Computed values

## YIn3N4 (space group #221), substitutional C on the N site (C_N) (next to 4 In and 2 Y), 1 of 16 replaced
LDA results
lattice parameter a: 4.681 Å
average distance from the dopant site to its 6 nearest neighbors: 2.345 Å
change in average atomic volume: 0.550 %

## (11-20) WC-type MoN surface, 12.8 Å thick layer
r2SCAN results
DOS near EF (about ±0.2 eV): 0.528 states/eV per atom

## TaNbC (space group #156)
PET-OMAD-S (machine-learned potential) results
C44: 65.83 GPa

## Hg2Zr2P3Cl3 (space group #12)
HSE06@PBE results
calculated band gap: 0.72 eV

## Cr2I5Br, sheet
vdW-DF2 results
magnetic moment: 0.75 Bohr magnetons per atom

## Sc2InN3 (space group #12), neutral Sc-site vacancy (V_Sc) (site 2 of 3), 24-atom supercell
PBE results
average outward relaxation of the first-neighbor shell around the defect: 0.149 Å
displacement d_max of the most displaced host atom: 0.150 Å

## (100) ordered GaP0.4As0.6 surface (space group #44), 5.9 Å thick layer
LDA results
electron affinity (EA): 4.97 eV

## ScGaAl2As4 (space group #139), substitutional O on the As site (O_As) (next to 2 Al, 2 Ga and 2 Sc), 1 of 16 replaced
LDA results
remark: doubtful: it includes the strain energy of another functional's geometry
substitution energy E_sub: -3.67 eV